Calculated properties

Compound, System, Functional, Remark, Result
pristine (100) facet of Cu, "ordered monolayer of the carboxylic acid C13H23F3O2 (R-COOH → RCOO* + ½ H2, R = 12,12,12-trifluorododecyl)", BEEF-vdW on rev-vdW-DF2 geometries, "not checked against measurements; a small difference, which magnifies errors", reaction energy per additional molecule as coverage goes from 3.16 to 3.94 nm⁻² (negative if favourable) -1.0 eV; reaction energy per additional molecule as coverage goes from 3.94 to 4.51 nm⁻² (negative if favourable) -2.4 eV
uncovered (110) surface of SnO2 with the rutile structure, "ordered monolayer of the thiol C12H23F3S (R-SH → RS* + H*, R = 12,12,12-trifluorododecyl, H* on a surface anion)", BEEF-vdW on rev-vdW-DF2 geometries, "not checked against measurements; sensitive to the slab's thickness; a small difference, which magnifies errors", reaction energy per additional molecule as coverage goes from 2.33 to 3.11 nm⁻² (negative if favourable) -1.3 eV; reaction energy per additional molecule as coverage goes from 3.11 to 4.66 nm⁻² (negative if favourable) -0.1 eV
"bare CoSi2(111), ending in a Si-Co-Si trilayer", "ordered monolayer of the thiol C6H6S (R-SH → RS* + ½ H2, R = phenyl)", rev-vdW-DF2, "not checked against measurements; a small difference, which magnifies errors", reaction energy per additional molecule as coverage goes from 3.28 to 4.10 nm⁻² (negative if favourable) -1.0 eV
pristine (0001) facet of Ru, "ordered monolayer of the amine C6H7N (R-NH2 → RNH2*, R = phenyl)", BEEF-vdW on rev-vdW-DF2 geometries, "not checked against measurements; a small difference, which magnifies errors; at one density or more, not every molecule is bonded to the surface", reaction energy per additional molecule as coverage goes from 3.97 to 4.54 nm⁻² (negative if favourable) -0.5 eV
pristine (111) facet of Ni, "ordered monolayer of the phosphonic acid C2H7O3P (R-PO(OH)2 → RPO3H* + ½ H2, R = ethyl)", rev-vdW-DF2, "not checked against measurements; a small difference, which magnifies errors", reaction energy per additional molecule as coverage goes from 3.21 to 3.85 nm⁻² (negative if favourable) -1.3 eV; reaction energy per additional molecule as coverage goes from 3.85 to 4.81 nm⁻² (negative if favourable) -1.9 eV